Computed values

DFT (PBE) run on V₂SiN₂S₂ (space group P-6m2, no. 187), -2.4% biaxial strain in the (0001) plane finished: cell parameter a = 2.948 Å, lattice constant c = 10.46 Å, density = 4.686 g cm⁻³, mean nearest-neighbour (NN) spacing = 2.053 Å, smallest first-neighbour distance of nitrogen = 1.702 Å, longest N–X distance (X = first-shell neighbor) = 2.138 Å